First-principles data

TiTaS2Te2, sheet, +1% biaxial strain in its plane by DFT-PBE => WF 4.61 eV